monoclinic CsBi$_3$O$_5$ (#14) was studied in DFT-r2SCAN, where its ΔH$_f$ equals -1.36 eV atom⁻¹.
orthorhombic Li$_5$AlO$_4$ (pentalithium aluminate) (#61) was studied in DFT-r2SCAN, where its ΔH$_f$ equals -2.40 eV atom⁻¹.
Within DFT-r2SCAN, Sc2VRe3 (R-3m) (no spin) is found to have a ΔH$_f$ of -0.35 eV atom⁻¹.
monoclinic Ge$_4$Se$_7$F$_2$ (#5) was studied in r²SCAN+rVV10, where its ΔH$_f$ equals -0.70 eV atom⁻¹.
triclinic In$_{27}$Bi$_{25}$O (#1) was studied in r²SCAN+rVV10, where its ΔH$_f$ equals -0.06 eV atom⁻¹.
tetragonal Nb$_6$HgAl (#129) was studied in DFT-r2SCAN, where its ΔH$_f$ equals -0.07 eV atom⁻¹.
Within r²SCAN+rVV10, Li2MgO2 (P63/mmc) is found to have a ΔH$_f$ of -2.31 eV atom⁻¹.
Within r²SCAN+rVV10, triclinic W$_3$Cl$_2$F$_{14}$ (#2) is found to have a ΔH$_f$ of -2.62 eV atom⁻¹.
Within DFT-r2SCAN, tetragonal V$_2$Bi (#139) is found to have a ΔH$_f$ of 0.02 eV atom⁻¹.
Within r²SCAN+rVV10, monoclinic KY$_2$InSe$_4$ (#10) is found to have a ΔH$_f$ of -1.78 eV atom⁻¹.
trigonal GeSi$_{11}$C$_{12}$ (#156) was studied in HSE06+D3, where its ΔH$_f$ equals -0.29 eV atom⁻¹.
trigonal CaAs$_2$O$_6$ (#162) was studied in HSEsol, where its ΔH$_f$ equals -1.94 eV atom⁻¹.
Within DFT-r2SCAN, trigonal KNa$_{11}$Rh$_6$F$_{36}$ (#150) is found to have a ΔH$_f$ of -2.37 eV atom⁻¹.
rhombohedral BaHfAs$_2$ (#166) was studied in DFT-r2SCAN, where its ΔH$_f$ equals -1.27 eV atom⁻¹.
monoclinic Th$_2$Ta$_2$C$_3$ (#12) was studied in DFT-PBEsol, where its ΔH$_f$ equals -0.44 eV atom⁻¹.
Within DFT (LDA), trigonal La$_6$Rh$_5$ (#162) is found to have a ΔH$_f$ of -0.65 eV atom⁻¹.